First-principles data

Ta5Rh4Pt intermetallic (space group P4/mmm) by DFT (r2SCAN) -> first-neighbor distance r(Ta–Rh) 2.77 Å, NN Pt–Pt separation 2.84 Å
sodium uranium fluoride (Na2UF6) (space group Immm) by r2SCAN+U -> first-neighbor distance r(U–F) 2.21 Å, first-neighbor distance r(Na–F) 2.38 Å
KGd2CuMo4O16 (space group C2/c) by DFT (r2SCAN) -> first-neighbor distance r(Mo–O) 1.74 Å, first-neighbor distance r(Cu–O) 2.01 Å, first-neighbor distance r(Gd–O) 2.31 Å, first-neighbor distance r(K–O) 2.69 Å
ThRhSn intermetallic (space group P-62m) by DFT (r2SCAN) -> first-neighbor distance r(Rh–Sn) 2.79 Å, first-neighbor distance r(Th–Rh) 3.07 Å
LiNb3O8 (space group Cm) by DFT (r2SCAN) -> first-neighbor distance r(Nb–O) 1.73 Å, first-neighbor distance r(Li–O) 1.87 Å
TaIr2Zn intermetallic (space group Pmmm) by DFT (r2SCAN) -> first-neighbor distance r(Ir–Zn) 2.68 Å, first-neighbor distance r(Ta–Ir) 2.73 Å
thallium manganese uranium telluride (Tl2MnUTe4) (space group P2/m) by r2SCAN+rVV10 -> first-neighbor distance r(Mn–Te) 2.95 Å, first-neighbor distance r(U–Te) 3.04 Å, first-neighbor distance r(Tl–Te) 3.37 Å
C12H12Br2N4O3 (space group P21) by r2SCAN+rVV10 -> first-neighbor distance r(H–O) 1.00 Å, first-neighbor distance r(H–N) 1.01 Å, first-neighbor distance r(C–H) 1.08 Å, first-neighbor distance r(C–O) 1.24 Å, first-neighbor distance r(C–N) 1.35 Å, NN C–C separation 1.38 Å
elpasolite Rb2KHoF6 (space group Fm-3m) by DFT (r2SCAN) -> first-neighbor distance r(Ho–F) 2.14 Å, first-neighbor distance r(K–F) 2.50 Å, first-neighbor distance r(Rb–F) 3.29 Å
LaMg11Ag intermetallic (space group C2/m) by DFT (r2SCAN) -> first-neighbor distance r(Mg–Ag) 2.87 Å, NN Mg–Mg separation 2.87 Å, first-neighbor distance r(La–Mg) 3.60 Å
strontium plutonium chloride (SrPuCl4) (space group C2/c) by r2SCAN+U -> first-neighbor distance r(Pu–Cl) 2.93 Å, first-neighbor distance r(Sr–Cl) 3.00 Å
Ti2MnSi3 (space group P63/mmc) by DFT (r2SCAN) -> first-neighbor distance r(Mn–Si) 2.37 Å, first-neighbor distance r(Ti–Si) 2.75 Å